Calculated properties

At the LDA against the same mixture relaxed again level, tetragonal SrCu9Zn4 in I4/mcm (compare: mixture) shows an energy above the competing phase assemblage in the local-density approximation of -1 meV atom⁻¹.